Nb2GeB (P63/mmc) was studied in r2SCAN, where its principal EFG component Vzz at the Nb site equals -0.23 ×10²¹ V/m², its EFG asymmetry parameter η at the Nb site equals 0.00, its modulus of the niobium nuclear quadrupole coupling e²Qq/h equals 1.80 MHz, its frequency of the uppermost Nb NQR line equals 0.300 MHz, its principal EFG component Vzz at the Ge site equals -14.3 ×10²¹ V/m² and its EFG asymmetry parameter η at the Ge site equals 0.00.
Within r²SCAN+rVV10, ordered In0.5Al0.5Sb (I-42d) is found to have a principal EFG component Vzz at the In site of 1.02 ×10²¹ V/m², an EFG asymmetry parameter η at the In site of 0.00, a modulus of the indium nuclear quadrupole coupling e²Qq/h of 19.1 MHz, a frequency of the uppermost In NQR line of 3.18 MHz, a principal EFG component Vzz at the Al site of -0.189 ×10²¹ V/m² and an EFG asymmetry parameter η at the Al site of 0.00.
NaCsAsCl6 (P312) was studied in r²SCAN+rVV10, where its principal EFG component Vzz at the Cl site equals 21.7 ×10²¹ V/m², its EFG asymmetry parameter η at the Cl site equals 0.10, its modulus of the chlorine nuclear quadrupole coupling e²Qq/h equals 43.0 MHz and its frequency of the uppermost Cl NQR line equals 21.5 MHz.
Within r²SCAN+rVV10, Pa2RbSbS8 (Cm) is found to have a principal EFG component Vzz at the Rb site of 2.68 ×10²¹ V/m², an EFG asymmetry parameter η at the Rb site of 0.93, a modulus of the rubidium nuclear quadrupole coupling e²Qq/h of 8.64 MHz, a frequency of the uppermost Rb NQR line of 4.90 MHz, a principal EFG component Vzz at the Pa site of -29.4 ×10²¹ V/m² and an EFG asymmetry parameter η at the Pa site of 0.29.
Mn10LaSi2 (C2) was studied in r2SCAN, where its principal EFG component Vzz at the La site equals 5.19 ×10²¹ V/m², its EFG asymmetry parameter η at the La site equals 0.62, its modulus of the lanthanum nuclear quadrupole coupling e²Qq/h equals 25.9 MHz, its frequency of the uppermost La NQR line equals 5.32 MHz, its principal EFG component Vzz at the Si site equals -2.24 ×10²¹ V/m² and its EFG asymmetry parameter η at the Si site equals 0.94.
ScYCTe (P63mc) was studied in r2SCAN, where its principal EFG component Vzz at the C site equals 0.26 ×10²¹ V/m², its EFG asymmetry parameter η at the C site equals 0.00, its principal EFG component Vzz at the Te site equals 8.51 ×10²¹ V/m² and its EFG asymmetry parameter η at the Te site equals 0.00.
MoInSn (Fddd) was studied in r2SCAN, where its principal EFG component Vzz at the Mo site equals -8.55 ×10²¹ V/m², its EFG asymmetry parameter η at the Mo site equals 0.09, its modulus of the molybdenum nuclear quadrupole coupling e²Qq/h equals 4.55 MHz, its frequency of the uppermost Mo NQR line equals 1.36 MHz, its principal EFG component Vzz at the In site equals 28.3 ×10²¹ V/m² and its EFG asymmetry parameter η at the In site equals 0.82.
Within r2SCAN, BiSc4As2 (Cmcm) is found to have a principal EFG component Vzz at the Bi site of -22.3 ×10²¹ V/m², an EFG asymmetry parameter η at the Bi site of 0.58, a modulus of the bismuth nuclear quadrupole coupling e²Qq/h of 227 MHz, a frequency of the uppermost Bi NQR line of 36.8 MHz, a principal EFG component Vzz at the As site of -2.08 ×10²¹ V/m² and an EFG asymmetry parameter η at the As site of 0.23.
Within r²SCAN+U+rVV10, TlTiVCl6 (C2/c) is found to have a principal EFG component Vzz at the V site of 0.43 ×10²¹ V/m², an EFG asymmetry parameter η at the V site of 0.13, a modulus of the vanadium nuclear quadrupole coupling e²Qq/h of 0.544 MHz and a frequency of the uppermost V NQR line of 0.116 MHz.
BaCa4Cu2N4 (P4/ncc) was studied in r2SCAN, where its principal EFG component Vzz at the Ba site equals 26.9 ×10²¹ V/m², its EFG asymmetry parameter η at the Ba site equals 0.00, its modulus of the barium nuclear quadrupole coupling e²Qq/h equals 154 MHz, its frequency of the uppermost Ba NQR line equals 76.9 MHz, its principal EFG component Vzz at the Ca site equals -4.74 ×10²¹ V/m² and its EFG asymmetry parameter η at the Ca site equals 0.35.
Within r²SCAN+U, Ni2ZnSbO6 (R3) is found to have a principal EFG component Vzz at the Zn site of 3.59 ×10²¹ V/m², an EFG asymmetry parameter η at the Zn site of 0.20, a modulus of the zinc nuclear quadrupole coupling e²Qq/h of 10.6 MHz, a frequency of the uppermost Zn NQR line of 3.15 MHz, a principal EFG component Vzz at the Sb site of 5.22 ×10²¹ V/m² and an EFG asymmetry parameter η at the Sb site of 0.38.
Within r²SCAN+rVV10, In2Cs3H4 (C2/c) is found to have a principal EFG component Vzz at the In site of -12.1 ×10²¹ V/m², an EFG asymmetry parameter η at the In site of 0.55, a modulus of the indium nuclear quadrupole coupling e²Qq/h of 226 MHz and a frequency of the uppermost In NQR line of 36.7 MHz.
Within r2SCAN, GaNbPd2 (P4/mmm) is found to have a principal EFG component Vzz at the Pd site of 1.90 ×10²¹ V/m², an EFG asymmetry parameter η at the Pd site of 0.00, a modulus of the palladium nuclear quadrupole coupling e²Qq/h of 30.3 MHz, a frequency of the uppermost Pd NQR line of 9.09 MHz, a principal EFG component Vzz at the Nb site of -2.06 ×10²¹ V/m² and an EFG asymmetry parameter η at the Nb site of 0.00.
Within r²SCAN+rVV10, AcPdI (R-3m) is found to have a principal EFG component Vzz at the Ac site of -5.86 ×10²¹ V/m², an EFG asymmetry parameter η at the Ac site of 0.00, a principal EFG component Vzz at the I site of 0.29 ×10²¹ V/m², an EFG asymmetry parameter η at the I site of 0.00, a modulus of the iodine nuclear quadrupole coupling e²Qq/h of 4.87 MHz and a frequency of the uppermost I NQR line of 1.46 MHz.
InNi2Se3 (P-3m1) was studied in r2SCAN, where its principal EFG component Vzz at the In site equals -7.89 ×10²¹ V/m², its EFG asymmetry parameter η at the In site equals 0.01, its modulus of the indium nuclear quadrupole coupling e²Qq/h equals 147 MHz, its frequency of the uppermost In NQR line equals 24.6 MHz, its principal EFG component Vzz at the Se site equals -7.48 ×10²¹ V/m² and its EFG asymmetry parameter η at the Se site equals 0.62.
Within r2SCAN, PdAu6Al2 (C2/m) is found to have a principal EFG component Vzz at the Pd site of -4.44 ×10²¹ V/m², an EFG asymmetry parameter η at the Pd site of 0.38, a modulus of the palladium nuclear quadrupole coupling e²Qq/h of 70.8 MHz, a frequency of the uppermost Pd NQR line of 20.7 MHz, a principal EFG component Vzz at the Al site of 1.28 ×10²¹ V/m² and an EFG asymmetry parameter η at the Al site of 0.77.